| formula | space group | case | functional | remark | result |
|---|---|---|---|---|---|
| face-centered cubic La | - | Cd on a lattice site (CdLa), 1 in 27 | PBEsol | doubtful | substitution energy -0.51 eV |
| Ni2Cu3 | C2/m | - | MACE-MPA-0 (machine-learned potential) | - | energy of formation 0.01 eV/atom |